Task: estimate the TPSS result for Ca2MgPAs in Cmc21 (+2.4% biaxial strain in the (010) plane).
Answer: theoretical smallest direct gap 1.589 eV